Calculated properties

1. Dy2Ir3Ge5 (space group Ibam, orthorhombic), Mössbauer hyperfine parameters of 193Ir: r2SCAN ⟨δ⟩ relative to Ir metal -0.01 mm/s
2. Mg2Rh2Ge (space group P4/mbm, tetragonal): r2SCAN lightness (L*) 76, color coordinate a* 0.00, CIELAB yellow-blue coordinate b* 2, C*ab 2
3. LaPd6P4 (space group P-6m2, hexagonal): r2SCAN ⟨q_Bader⟩(La) 1.62 e, ⟨q_Bader⟩(Pd) -0.07 e, ⟨q_Bader⟩(P) -0.30 e
4. Rb2YbMgSb2 (space group P-4m2, tetragonal): r2SCAN+rVV10 convex hull distance ΔE_hull 0.0 meV atom⁻¹, cohesive energy 2.72 eV per atom, crystal density 4.67 g/cm3, formation energy with SOC -0.829 eV per atom
5. Cs3Cd2Br5Cl2 (space group I4/mmm): r2SCAN + spin-orbit coupling VB spin splitting 0.00 meV, valence-band spin-splitting constant 0.00 eV Å, spin splitting ΔCB 0.00 meV, conduction-band spin-splitting coefficient α 0.00 eV Å
6. Tl2Ac2ZrSe6 (space group C2/m, monoclinic): r2SCAN+rVV10 convex hull distance ΔE_hull 99 meV atom⁻¹, cohesive energy 4.71 eV per atom, crystal density 6.50 g/cm3, formation energy with SOC -1.543 eV per atom
7. Pt2AuZn6 (space group C2/m): r2SCAN Fermi-level density of states 0.24 per eV per atom
8. KSrCrBr6 (space group P-31c): r2SCAN+U+rVV10 Cr magnetic moment 2.92 μ_B
9. tau-boride Ni21B6Sb2: r2SCAN n(Ni 3d) per atom summed over filled states 8.8, band center ε_3d − EF of occupied Ni states -2.22 eV, n(B 2p) per atom summed over filled states 2.8, band center ε_2p − EF of occupied B states -4.82 eV, n(Sb 5s) per atom summed over filled states 1.6, band center ε_5s − EF of occupied Sb states -11.07 eV
10. CaSb2S4 (space group C2, monoclinic): r2SCAN+rVV10 energy separation between the two highest valence bands 0.47 eV
11. MnAl2(PO4)2(OH)2·8H2O (space group P-1, triclinic): r2SCAN+U shifted to the HSE06 gap long-wavelength limit of the optical refractive index n∞ 1.54, electronic contribution to the dielectric constant 2.38, 589 nm refractive index 1.55, static electronic birefringence 0.019, optical anisotropy Δn (589 nm) 0.020, Abbe coefficient 85
12. Tl3HoSc2Se6 (space group C2/m, monoclinic): r2SCAN+rVV10 conduction-band density-of-states effective mass 3.3 m0, effective conduction band density of states (300 K) 1.5e+20 cm^-3, energy separation to the next conduction band 0.00 eV, hole effective mass 0.27 m0, hole DOS mass mdh 0.32 m0, valence band effective density of states Nv at 300 K 4.5e+18 cm^-3
13. W3Cr3B4 (space group Amm2, orthorhombic): r2SCAN atomic volume 10.2 Å3/atom
14. VRu2Ir (space group P1, triclinic): r2SCAN plasma frequency 4.07 eV, √⟨v_F²⟩ 3.43 ×10⁵ m/s, ρλ 11.5 ×10⁻¹⁶ Ω m², smallest intraband plasma frequency 3.63 eV, maximum plasma frequency 4.49 eV, resistivity scaling figure of merit ρλ for the best axis 9.94 ×10⁻¹⁶ Ω m²
15. KRu2O8 (space group C2/m, monoclinic): r2SCAN n(K 3p) per atom summed over filled states 6.0, band center ε_3p − EF of occupied K states -13.06 eV, n(Ru 4d) per atom summed over filled states 5.1, band center ε_4d − EF of occupied Ru states -7.35 eV, n(O 2p) per atom summed over filled states 4.6, band center ε_2p − EF of occupied O states -4.37 eV
16. Au3Ga2 (space group Pnma, orthorhombic): r2SCAN Fermi-level density of states 0.25 per eV per atom
17. CsAg2Br2Cl (space group Cmcm, orthorhombic): r2SCAN+rVV10 electric field gradient (EFG) Vzz at bromine nuclei 18.9 ×10²¹ V/m², EFG asymmetry (Br) 0.77, magnitude of e²qQ/h at the Br site 141 MHz, highest ν_NQR(Br) 77.3 MHz, electric field gradient (EFG) Vzz at chlorine nuclei 4.42 ×10²¹ V/m², EFG asymmetry (Cl) 0.45
18. La4Pt5Au2 (space group P2/m, monoclinic): r2SCAN n(Au 5d) per atom summed over filled states 9.6, band center ε_5d − EF of occupied Au states -5.00 eV
19. SrSn2I6 (space group C2/m, monoclinic): r2SCAN r2SCAN gap without SOC 2.48 eV
20. BaNiN (space group Pnma, orthorhombic): r2SCAN n(Ba 5p) per atom summed over filled states 6.0, band center ε_5p − EF of occupied Ba states -13.39 eV, n(Ni 3d) per atom summed over filled states 8.6, band center ε_3d − EF of occupied Ni states -2.14 eV, n(N 2p) per atom summed over filled states 4.4, band center ε_2p − EF of occupied N states -3.67 eV
21. La2Ru2Zn3 (space group C2/m, monoclinic): r2SCAN bulk modulus 87 GPa
22. Ta3GeB2 (space group P6_3/mmc, hexagonal): r2SCAN plasma frequency 4.80 eV, √⟨v_F²⟩ 5.59 ×10⁵ m/s, ρλ 14.2 ×10⁻¹⁶ Ω m², smallest intraband plasma frequency 4.18 eV, maximum plasma frequency 5.85 eV, resistivity scaling figure of merit ρλ for the best axis 10.6 ×10⁻¹⁶ Ω m²
23. Ag3(AsF6)I2 (space group C2/m, monoclinic): r2SCAN+rVV10 shifted to the HSE06 gap long-wavelength limit of the optical refractive index n∞ 1.92, electronic contribution to the dielectric constant 3.69, 589 nm refractive index 1.98, static electronic birefringence 0.128, optical anisotropy Δn (589 nm) 0.151, Abbe coefficient 21
24. Fe6OF11 (space group P1, triclinic): r2SCAN+U shifted to the HSE06 gap theoretical optical absorption onset relative to Eg 0.16 eV, direct absorption edge (α = 10 μm⁻¹) 3.48 eV, direct absorption coefficient at 589 nm 0.12 per μm, ideal solar cell efficiency for a 0.5 μm thick absorber with direct absorption only 7.2 %